DFT results

HSE06+D3(BJ) predicts that monoclinic In$_4$Ga$_4$Se$_7$Te [Pm] has a calculated widest DOS gap near the Fermi level E$_F$ of 1.242 eV and a calculated E$_{LUMO}$ − E$_{HOMO}$ of 1.242 eV.
HISS predicts that Tl replacing K (TlK) in cubic K$_2$LiGaF$_6$ [Fm$\bar{3}$m] (1 of 6 replaced) has a calculated widest DOS gap near the Fermi level E$_F$ of 7.018 eV and a calculated E$_{LUMO}$ − E$_{HOMO}$ of 7.018 eV.
HSE06 gives Al [R-3m] a N(E) within ~0.2 eV of E$_F$ of 0.363 states/eV per atom and an average v$_F$ of 13.87 10⁵ m/s.
r2SCAN+D3(BJ) predicts that the (100) facet of tetragonal RuNbO$_4$ [P$\bar{4}$2$_1$m] (4.8 Å slab) has a calculated energy gap of 0.00 eV.
HSE06 gives PtSnSe [Pca21] (remark: doubtful: it includes the strain energy of another functional's geometry) an E$_{form}$ of -0.70 eV per atom.
AM05 predicts that cubic YAl$_3$N$_4$ [Pm$\bar{3}$m] (remark: doubtful: it includes the strain energy of another functional's geometry) has an YN–AlN mixing energy (Fm$\bar{3}$m endmembers as reference) of 453.6 meV atom⁻¹.
r2SCAN+SOC predicts that Au3Sn3Bi [R-3] has an atomic volume of 26.6 A^3/atom.
r2SCAN+D3(BJ) predicts that a sheet of Pd2GeO6 [C2/m] (3 layers) has an average nearest-neighbor distance of 1.951 angstrom, a distance between the outermost atomic planes of 10.77 angstrom and an average interlayer spacing of 4.396 angstrom.
PET-OMat-S+D3(BJ) (machine-learned potential) gives trigonal SrMg$_2$H$_6$ [P$\bar{3}$1m] a frequency of the lowest Γ-point optical mode (negative values denote imaginary frequencies) of 104.6 1/cm.
r2SCAN+rVV10 predicts that the (11-20) surface of HfPdNiAl [P63mc] (10.4 Å film) has a surface energy per unit area of 2.32 J m-2.
r2SCAN+rVV10 predicts that Y replacing W (YW) in monoclinic MgWO$_4$ (1 of 8 replaced) (remark: doubtful: it includes the strain energy of another functional's geometry) has a substitution energy of 4.36 eV.
PET-OMat-S+D3(BJ) (machine-learned potential) gives monoclinic ZrPtSSe$_3$ [Cm] a B$_0$ of 43 GPa.
MS0 gives the (11$\bar{2}$0) facet of trigonal SrSn$_2$Ge$_2$ [P$\bar{3}$m1] (9.6 Å slab) a calculated energy gap of 0.00 eV.
PET-MAD-S 1.6 (machine-learned potential) gives a neutral Hf monovacancy (VHf) (site 5 of 5) in tetragonal ordered Hf$_3$In$_{0.75}$Ga$_{0.25}$ [P4/mmm] (32-atom supercell, referenced to the pure elements) a formation energy E$_f$ of 2.01 eV.
PBEsol gives tetragonal LaSc$_3$Co$_4$Ge$_2$Si$_2$ [I4mm] an atomic volume of 16.2 A^3/atom.
r2SCAN predicts that the (11$\bar{2}$0) facet of rhombohedral NaRhSe$_2$ [R$\bar{3}$m] (3.8 Å slab) has an average nearest-neighbor distance of 2.538 angstrom, a distance between the top and bottom atomic planes of the slab of 2.380 angstrom and a smallest interatomic separation of 2.404 angstrom.
B3LYP gives Sn2Si3C2Ge3 [C2] a calculated widest DOS gap near the Fermi level E$_F$ of 1.119 eV and a calculated E$_{LUMO}$ − E$_{HOMO}$ of 1.119 eV.
HISS gives the (110) facet of cubic MnRh$_2$Ga [Fm$\bar{3}$m] (6.3 Å slab) a calculated energy gap of 0.00 eV.
PBEsol predicts that the (100) facet of tetragonal K$_2$MgGeS$_4$ [I$\bar{4}$2m] (3.8 Å slab) has a surface energy per unit area of 0.27 J m-2.
optB88-vdW predicts that As substituting for Se (site 7 of 8) in Ta2WMoSe8 [P1] (1 in 16) (remark: doubtful: the cells may differ in a second way, such as a distortion that only some of them made, so their differences needn't come from the stated change) has a N(E) within ~0.4 eV of E$_F$ of 0.516 states/eV per atom.
r2SCAN+SOC predicts that cubic PtZnIn [F$\bar{4}$3m] (remark: doubtful: it includes the strain energy of another functional's geometry) has an E$_{form}$ of -0.46 eV per atom.
PBEsol predicts that a neutral interstitial C atom (C$_{i}$) in trigonal TaSi$_2$ [P3$_2$12] (calculated in a cell of 27 atoms) has a N(E) within ~0.4 eV of E$_F$ of 0.292 states/eV per atom.
HSE06 predicts that the (110) facet of triclinic BaAs$_2$Te$_2$Se$_6$ [P$\bar{1}$] (13.0 Å slab) has a calculated energy gap of 1.51 eV.
LAK gives W3Ir [Pm-3n] a N(E) within ~0.4 eV of E$_F$ of 0.865 states/eV per atom.